Computed values

[rev-vdW-DF2] Al(CH₃)₂Cl adsorbed on IrAl(110) exposing both Al and Ir atoms (remark: this method missed its lab check on binding energies): harmonic free energy of adsorption at 10 Pa (200 °C) = -0.49 eV, harmonic free energy of adsorption at 10 Pa (300 °C) = -0.20 eV, harmonic free energy of adsorption at 10 Pa (400 °C) = 0.08 eV
[HSE06] GaP, point defect Zn_Ga, in the q = -1 charge state: on-site force constant of Zn (in any direction) = 7.8 eV/Å²
[PBEsol] wurtzite AlN containing 16.7 at.% yttrium relative to total cations, film orientation (0001), -3% biaxial strain, single quasi-random Al₄₀Y₈N₄₈ supercell, lowest unconstrained path located for switching 48 formula units (remark: not checked against measurements): switching barrier = 63.7 meV per formula unit
[r2SCAN] CdS [P6₃mc], intrinsic I1 fault on the (0001) plane, stretched by 3% perpendicular to the plane, with the work term for that constant stress included (remark: not checked against measurements): fault energy = 4.8 mJ/m²
[HSE06-D3(BJ)//r2SCAN+rVV10] fluorinated wurtzite ZnO(10-10), with 11.9 F per nm², reaction Zn* + 2 F* + 2 pyridine(g) → Zn vacancy + ZnF2(py)2(g) (py = pyridine) at a top Zn atom (originally bonded to 4 F and 1 O), 1.34 nm² cell (remark: not checked against measurements; the surface is metastable, as it has a lower form): overall reaction energy per atom removed = 0.55 eV
[harmonic transition-state theory on RPBE//rev-vdW-DF2] reaction Ta(NH3)Cp(CO)2* → Ta(NH3)Cp(CO)* + CO* on N-terminated ε-TaN(10-11) (remark: a bond is so stretched that an adsorbate may be little more than its pieces; a pose with a barely broken bond is lower; the barrier may be far too high, as the path may not begin at the reactant's lowest pose; an earlier saddle may be higher): log10 of the forward rate constant in s⁻¹ (200 °C) = 9.4, log10 of the forward rate constant in s⁻¹ (300 °C) = 10.0, log10 of the forward rate constant in s⁻¹ (400 °C) = 10.4
[r2SCAN + Boltzmann transport with a constant mean free path] Nb₃Ga₂ [P4/mbm], DFT-r2SCAN optimised crystal structure (remark: this method missed its lab check; so anisotropic that a polycrystal's value can lie far from the mean): ordinary weak-field Hall coefficient at 295 K (negative if electron-like) (field along a) = 6.08 ×10⁻¹⁰ m³/C, ordinary weak-field Hall coefficient at 295 K (negative if electron-like) (field along c) = -3.44 ×10⁻¹⁰ m³/C, ordinary weak-field Hall coefficient at 295 K (negative if electron-like) (averaged over directions) = 2.91 ×10⁻¹⁰ m³/C
[r2SCAN] a-In–Ga–Zn–O with cation ratio In:Ga:Zn = 1:2:1, O atom (bonded to 1 In, 1 Ga and 1 Zn; to 1 In, 1 Ga and 2 Zn without the defect; 3.18 Å from the defect) at an O vacancy (charge +2; the missing O was bonded to 1 In and 2 Ga; nearest metals Ga at 2.1 Å, In at 2.4 Å, Ga at 2.5 Å, Ga at 3.2 Å and Ga at 3.4 Å) (remark: such values missed their lab check; a learned potential made the glass): quadrupole coupling C_Q of ¹⁷O = 2.36 MHz, field-gradient asymmetry η = 0.82